Computed values

otherwise passivated Si(001)-(2×1):Cl surface, reaction Si3H8(g) → Si2H5* + SiH3* (dissociative adsorption) at the two atoms of one dimer (bare Si and bare Si), in-plane supercell area of 2.36 nm² by r2SCAN+rVV10 → Si-Si distance at the transition state (a bond that the reaction forms, shorter of two) 2.84 Å, Si-Si distance at the transition state (a bond that the reaction forms, longer of two) 3.20 Å, Si-Si distance at the transition state (a bond that the reaction breaks) 2.48 Å